First-principles data

formula, symmetry, functional, lowest ω_opt(Γ) (< 0 if imaginary) [cm-1]
NaCaScF₆, P3, PET-MAD-S 1.6 (machine-learned potential), 64.05